Computed values

Compound	Case	Functional	Remark	Result
clean (111) surface of iridium	surface Ir atom (bonded to 9 Ir, and to C of the adsorbate; 0.1 Å above the adsorbate-free surface's top heavy atom) beside the adsorbed product of the step Me* → CH2* + H* (earlier: Me is adsorbed alone), adsorbed at a surface density of 0.98 × 10¹⁴ per cm²	r2SCAN on r2SCAN+rVV10 geometries	the product may have lower forms	Bader charge of Ir (ground state) 0.05 e; Bader charge of Ir (with the core hole, counting its charge) -0.12 e
one iridium atom on an unsupported 1H-MoTe2 monolayer with a pair of tellurium vacancies stacked directly above one another in the two faces	at the site where it adsorbs	r2SCAN+rVV10	-	Bader charge of Ir -0.74 e; Hirshfeld moment of Ir 0.22 μB; net spin moment 1 μB; shortest Ir-Mo distance 2.38 Å
one Ir atom on free-standing monolayer 1H-MoS2 with a vacancy of one Mo and three of its S neighbours (cut from the upper face)	where it lands from above	r2SCAN+rVV10	-	Bader charge of Ir -0.13 e; Hirshfeld moment of Ir 0.09 μB; net spin moment 1 μB; shortest Ir-S distance 2.27 Å; shortest Ir-Mo distance 2.83 Å